amorphous Al2O3 with 7.2 OH per nm², intact adsorbed BuOH, coverage 0.90 per nm² by r2SCAN on r2SCAN+rVV10 geometries (remark: one small patch, and a learned potential made the glass; the surface is metastable, as it has a lower form) => E_vac(with adsorbate) − E_vac(without adsorbate) -0.57 eV
dissociative attachment process e + POF2 → O + PF2⁻ in the gas phase by CCSD(T)//ωB97X-D3(BJ) (remark: not checked against measurements) => thermochemical threshold Eth(0 K) 4.37 eV
HF-mediated Ge–Si bond scission in the SiGe model cluster Ge(OH)3-SiH3 in water, 3 further explicit waters, etchant at 1 mol/L, associative path by r2SCAN-D4/SMD//B3LYP-D4 (remark: this method missed its lab check; in ωB97M-V/SMD it lies below a neighboring minimum, so is no barrier from that side) => G(TS1) − ΣG(isolated reactants) at 25 °C (Ge–F bond formation and 2 H transfers) 29.9 kJ mol⁻¹, Gibbs free energy change ΔG on going from the separated reactants to the second TS (Ge–Si scission) at 25 °C 158.6 kJ mol⁻¹, G_rel of the 3rd TS (2 H transfers, T = 25 °C, separated reactants as reference) 150.2 kJ mol⁻¹
molybdenite (MoS2) (space group P63/mmc, No. 194), H_i–H_i, 2H polytype, at the measured lattice, charge 0, Ci symmetry by PBEsol => length of the defect's H-H bond 0.782 Å
a-SiO2 slab with 4.1 surface OH per nm², Mo(C6H6)2 adsorbed on a full inhibitor layer of acetic acid (bound by AcOH + OH* → C2H3O2* + H2O; 3.4 per nm²), less one molecule per cell,, 1.45 nm² cell by transition-state theory on rev-vdW-DF2//r2SCAN+rVV10 (remark: not checked against measurements; a structure isn't fully relaxed; one patch of a glass that a learned potential made; the slab has a lower form; with estimated vibrations) => activation energy for molecular desorption from the Arrhenius equation at 250 °C 0.39 eV, log10(k_des/s⁻¹) for molecular desorption at 150 °C 11.8, log10(k_des/s⁻¹) for molecular desorption at 250 °C 12.7
wurtzite AlN with 25% In on the cation sublattice, stress-free, one quasi-random Al36In12N48 cell by r2SCAN+rVV10 (remark: this method missed its lab check) => k_t² 5.6 %
oxygen-assisted abstraction N2H4* + O* → NH2NH* + OH* on Mo(110) precovered with 10.7 O per nm², 1.12 nm² cell by harmonic transition-state theory on r2SCAN+rVV10//rev-vdW-DF2 (remark: the same calculation in rev-vdW-DF2 missed its lab check on clean surfaces' barriers; the layer has a lower arrangement that the search missed; the layer rearranges into a higher form than its reference, and a lower one may exist) => log10 of the forward rate constant in s⁻¹ at 200 °C, per site at unit coverages -0.3, log10 of the forward rate constant in s⁻¹ at 300 °C, per site at unit coverages 1.9, log10 of the forward rate constant in s⁻¹ at 400 °C, per site at unit coverages 3.5, log10 of the reverse rate constant in s⁻¹ at 300 °C, per site at unit coverages -0.7
gaseous SiF2(NH2)2⁺, doublet, cation of: diaminodifluorosilane by ωB97X-D3(BJ) => E_ZPE 1.600 eV